Calculated properties

* cubic AsIrZr (P-43m): r²SCAN DOS near EF (about ±0.4 eV) 0.517 states/eV per atom, configurational energy (F-43m ordering taken as zero) 438.4 meV atom⁻¹
* orthorhombic GaHf3MnSb2Zr2 (Amm2), collinear AFM, moments changing sign from one (100) plane to the next: HSE03 DOS near EF (about ±0.4 eV) 0.438 states/eV per atom, maximum local spin moment 4.427 μ_B, ΔE vs. FM start 112.1 meV per Mn atom